Simulation summary

Formula; Space group; Case; Theory; Mean distance to the closest neighbouring atom [Å]; Film thickness measured between the outermost atomic centers [Å]; Shortest interatomic distance [Å]
In1 Pd1 Ti1; P63/mmc, #194; (10-10) face, 12.0 Å film; r2SCAN meta-GGA; 2.667; 10.99; 2.589